First-principles data

| compound | case | functional | remark | result |
|---|---|---|---|---|
| clean RuAl(110) slab | surface Ru atom (bonded to 6 Al and 4 Ru, and to Br of the adsorbate; 0.1 Å above the adsorbate-free surface's top heavy atom; one of 5 alike) beside reacted TiBr4 (split into Br3Ti (on Al and Ru) and Br (on Ru)), 1.00 nm⁻² coverage | r2SCAN ΔSCF on r2SCAN+rVV10 geometries | its lab check passed, but had no case like this; other products may be lower | Ru 3d5/2 binding energy shift relative to the substrate peak 0.04 eV; initial-state part of BE(Ru 3d5/2) − BE(substrate Ru 3d5/2) 0.13 eV; screening component of the substrate-referenced ruthenium 3d5/2 binding-energy shift -0.09 eV |
| Ru(0001), with a full layer of H in fcc hollows | Ru atom (bonded to 4 O) of intact adsorbed RuO4, coverage 0.99 per nm² | r2SCAN ΔSCF on r2SCAN+rVV10 geometries | not checked against measurements; at best metastable, as a reacted form is lower; less sure for a transition metal in a compound | XPS chemical shift of Ru 3d5/2 vs. Ru bonded to 4 O in RuO4(g) (adsorbate-free surface work function added) -7.16 eV; initial-state Ru 3d5/2 CLS vs Ru bonded to 4 O in RuO4(g), after adding Φ of the adsorbate-free surface -2.84 eV; core-hole screening part of ΔE_B(Ru 3d5/2) relative to Ru coordinated by 4 O in RuO4(g), with the adsorbate-free work function Φ added -4.32 eV |